HSE06 on r2SCAN geometries gives a Zn atom (bonded to 5 O; to 4 O without the defect; 3.46 Å from the defect) at an O vacancy holding two H (charge +2; as one H on metal and a hydroxyl; the missing O was bonded to 1 In, 1 Ga and 2 Zn; nearest metals Ga at 1.8 Å, Zn at 2.1 Å, In at 2.3 Å, Zn at 2.5 Å and Zn at 3.3 Å) in a-InGaZnO4 cooled at a rate of 270 × 10¹² K/s (remark: such values missed their lab check; a learned potential made the glass) an electric quadrupole interaction constant C_Q(⁶⁷Zn) of -29.0 MHz.
LAK on r2SCAN geometries predicts that a Zn atom (bonded to 4 O; 3.88 Å from the defect) at interstitial H (charge +1; as a hydroxyl; nearest metals Zn at 2.4 Å, Zn at 2.5 Å, Zn at 2.7 Å, Ga at 2.9 Å and In at 2.9 Å) in amorphous multicomponent oxide with In, Ga and Zn cations in a mole ratio of 1:3:6 (remark: such values missed their lab check; a learned potential made the glass) has an electric quadrupole interaction constant C_Q(⁶⁷Zn) of 17.5 MHz.